compound & space group & case & method & remark & result \\
\hline
rutile SnO2 & P42/mnm & N on O's site, charge -1, no free-carrier scattering, 1e20 defects/cm³, averaged over directions & r2SCAN + T-matrix and Boltzmann transport & this method missed its lab check on dopants that give free carriers; the defect's scattering is probably a little low & relative reduction in κ_ph (300 K) 5.5 %; additional thermal resistivity at 300 K 1.2 m K/kW \\
wurtzite AlN & - & Pt on the Al site, 1×10^20 uncharged defects per cm³, each with 3 unpaired electrons, mean over directions & PBEsol (partly with r2SCAN force constants) + T-matrix and Boltzmann transport & the same calculation in r2SCAN missed its lab check; leaves out scattering by the defect's spin or reorientation & relative reduction in κ_ph (300 K) 64 %; additional thermal resistivity at 300 K 5.7 m K/kW \\
zinc blende GaP & - & F on the P site, uncharged, F shifted off its lattice site, akin to an interstitial next to a vacancy, 1E20 defects per cm³ & r2SCAN + T-matrix and Boltzmann transport & this method missed its lab check & relative reduction in κ_ph (300 K) 69 %; additional thermal resistivity at 300 K 21 m K/kW \\
cubic diamond (C) & - & substitutional vanadium atom, off-centre V configuration, q = +1, n_def = 1 × 10^20 cm^-3, phonon–electron scattering omitted & PBEsol (partly with r2SCAN force constants) + T-matrix and Boltzmann transport & the same calculation in r2SCAN missed its lab check on dopants that give free carriers; from a small supercell, whose images affect the defect strongly & relative reduction in κ_ph (300 K) 75 %; additional thermal resistivity at 300 K 1.3 m K/kW \\
zinc blende GaAs & F-43m, cubic & Na on the Ga site, defect charge -2, concentration 1e20 cm⁻³, carrier-phonon scattering not included & PBEsol (partly with r2SCAN force constants) + T-matrix and Boltzmann transport & the same calculation in r2SCAN missed its lab check on dopants that give free carriers; the defect's scattering is probably a little low; rough, as an atom is too loosely held to be harmonic & relative reduction in κ_ph (300 K) 56 %; additional thermal resistivity at 300 K 36 m K/kW \\
bixbyite In2O3 & Ia-3, cubic & Hf on the In site, In site with C2 symmetry, charge state +1, free-carrier scattering neglected, defect concentration 1 × 10²⁰ cm⁻³ & PBEsol (partly with r2SCAN force constants) + T-matrix and Boltzmann transport & the same calculation in r2SCAN missed its lab check on dopants that give free carriers; the defect's scattering is probably a little low & relative reduction in κ_ph (300 K) 4.6 %; additional thermal resistivity at 300 K 3.8 m K/kW \\
β-Si3N4 & P63/m & interstitial O, neutral, 1e20 defects/cm³, averaged over directions & r2SCAN + T-matrix and Boltzmann transport & this method missed its lab check; this method makes the pure crystal's conductivity far too high; a defect's relative effect may be much too large & relative reduction in κ_ph (300 K) 34 % \\
beta-Ga2O3 & C2/m, monoclinic & Li on the Ga site, orientational average, q = -2 defects at 1x10^20 cm^-3 on fourfold (tetrahedral) Ga sites, ignoring scattering from mobile carriers & HSE06 (partly with r2SCAN force constants) + T-matrix and Boltzmann transport & the same calculation in r2SCAN missed its lab check on dopants that give free carriers; the defect's scattering is probably a little low; the change in the bonds probably reaches beyond the atoms calculated; probably a little high, from the phonon mesh & relative reduction in κ_ph (300 K) 11 %; additional thermal resistivity at 300 K 7.8 m K/kW \\
ZB InP & - & H on the P site, off-centre H configuration, q = +2, n_def = 1 × 10^20 cm^-3, phonon–electron scattering omitted & PBEsol (partly with r2SCAN force constants) + T-matrix and Boltzmann transport & the same calculation in r2SCAN missed its lab check on dopants that give free carriers; the defect's scattering is probably a little low & relative reduction in κ_ph (300 K) 75 %; additional thermal resistivity at 300 K 59 m K/kW \\
ZnInGaO4 & R3m & Hf on In's site, ordered model, charge +1, no free-carrier scattering, 1e20 defects/cm³, averaged over directions & r2SCAN + T-matrix and Boltzmann transport & this method missed its lab check on dopants that give free carriers; the defect's scattering is probably a little low; the real, disordered material conducts heat much less well; probably a little high, from the phonon mesh & relative reduction in κ_ph (300 K) 12 %; additional thermal resistivity at 300 K 5.5 m K/kW \\
AlSb & F-43m & Ga on Al's site, neutral, 1e20 defects/cm³ & HSE06 (partly with r2SCAN force constants) + T-matrix and Boltzmann transport & the same calculation in r2SCAN missed its lab check & relative reduction in κ_ph (300 K) 28 %; additional thermal resistivity at 300 K 5.7 m K/kW \\
MgO & Fm-3m & N on O's site, charge -1, no free-carrier scattering, 1e20 defects/cm³ & PBEsol (partly with r2SCAN force constants) + T-matrix and Boltzmann transport & the same calculation in r2SCAN missed its lab check on dopants that give free carriers; the defect's scattering is probably a little low & relative reduction in κ_ph (300 K) 5.6 %; additional thermal resistivity at 300 K 1.1 m K/kW \\
cubic BAs & - & Ga on the B site, charge state 0, 1×10²⁰ defects per cm³ & r2SCAN + T-matrix and Boltzmann transport & this method missed its lab check & relative reduction in κ_ph (300 K) 88 %; additional thermal resistivity at 300 K 5.0 m K/kW \\
hexagonal GaN & - & O on the N site, defect charge +1, conc. 1E20 cm-3, w/o free-carrier scattering, directional avg. & PBEsol (partly with r2SCAN force constants) + T-matrix and Boltzmann transport & the same calculation in r2SCAN missed its lab check on dopants that give free carriers; the defect's scattering is probably a little low & relative reduction in κ_ph (300 K) 18 %; additional thermal resistivity at 300 K 0.98 m K/kW \\
4H-SiC & - & Be on the C site, 4H crystal with 1E20 cm-3 defects of charge +4, Be shifted off the k-type C site as in a vacancy-interstitial complex, carrier-phonon scattering omitted, orientation-averaged & r2SCAN + T-matrix and Boltzmann transport & this method missed its lab check on dopants that give free carriers; the defect's scattering is probably a little low & relative reduction in κ_ph (300 K) 56 %; additional thermal resistivity at 300 K 2.9 m K/kW \\
zinc blende ZnSe & F-43m, cubic & Sn on the Zn site, defect charge +2, concentration 1e20 cm⁻³, carrier-phonon scattering not included & PBEsol (partly with r2SCAN force constants) + T-matrix and Boltzmann transport & the same calculation in r2SCAN missed its lab check on dopants that give free carriers; the defect's scattering is probably a little low; the change in the bonds probably reaches beyond the atoms calculated & relative reduction in κ_ph (300 K) 18 %; additional thermal resistivity at 300 K 12 m K/kW \\
α-BeO & - & Cl on the O site, defect charge +1, conc. 1E20 cm-3, w/o free-carrier scattering, directional avg. & HSE06 (partly with r2SCAN force constants) + T-matrix and Boltzmann transport & the same calculation in r2SCAN missed its lab check on dopants that give free carriers; the defect's scattering is probably a little low & relative reduction in κ_ph (300 K) 46 %; additional thermal resistivity at 300 K 2.2 m K/kW \\
α-Al2O3 & R-3c, rhombohedral & Ag on the Al site, 1E20 defects/cm3 of charge -2, Ag relaxes away from the ideal site, no phonon scattering by carriers, direction-averaged & r2SCAN + T-matrix and Boltzmann transport & this method missed its lab check on dopants that give free carriers; the defect's scattering is probably a little low; may not be converged in the phonon mesh & relative reduction in κ_ph (300 K) 34 %; additional thermal resistivity at 300 K 13 m K/kW \\
wurtzite ZnO & P63mc & Li on Zn's site, charge -1, no free-carrier scattering, 1e20 defects/cm³, averaged over directions & HSE06 (partly with r2SCAN force constants) + T-matrix and Boltzmann transport & the same calculation in r2SCAN missed its lab check on dopants that give free carriers; the defect's scattering is probably a little low & relative reduction in κ_ph (300 K) 18 %; additional thermal resistivity at 300 K 4.1 m K/kW \\
zinc-blende AlP & F-43m & Ta on Al's site, neutral, 2 unpaired electrons, 1e20 defects/cm³ & PBEsol (partly with r2SCAN force constants) + T-matrix and Boltzmann transport & the same calculation in r2SCAN missed its lab check; leaves out scattering by the defect's spin or reorientation & relative reduction in κ_ph (300 K) 61 %; additional thermal resistivity at 300 K 19 m K/kW \\
zinc blende InAs & - & Al on the In site, charge state 0, 1×10²⁰ defects per cm³ & r2SCAN + T-matrix and Boltzmann transport & this method missed its lab check; the host's gap nearly or wholly closes in this functional & relative reduction in κ_ph (300 K) 24 %; additional thermal resistivity at 300 K 13 m K/kW \\
rutile GeO2 & - & As on the Ge site, defect charge +1, conc. 1E20 cm-3, w/o free-carrier scattering, directional avg. & HSE06 (partly with r2SCAN force constants) + T-matrix and Boltzmann transport & the same calculation in r2SCAN missed its lab check on dopants that give free carriers; the defect's scattering is probably a little low; the change in the bonds probably reaches beyond the atoms calculated & relative reduction in κ_ph (300 K) 3.6 %; additional thermal resistivity at 300 K 0.72 m K/kW \\
zinc blende BN & - & interstitial F, defect charge -1, concentration 1e20 cm⁻³, carrier-phonon scattering not included & HSE06 (partly with r2SCAN force constants) + T-matrix and Boltzmann transport & the same calculation in r2SCAN missed its lab check on dopants that give free carriers; the defect's scattering is probably a little low & relative reduction in κ_ph (300 K) 58 %; additional thermal resistivity at 300 K 1.5 m K/kW \\
diamond cubic Si & Fd-3m & Au on Si's site, charge -1, no free-carrier scattering, 1e20 defects/cm³ & HSE06 (partly with r2SCAN force constants) + T-matrix and Boltzmann transport & the same calculation in r2SCAN missed its lab check on dopants that give free carriers; rough, as its electronic state depends on the k-points; the force constants are rough & relative reduction in κ_ph (300 K) 75 %; additional thermal resistivity at 300 K 17 m K/kW \\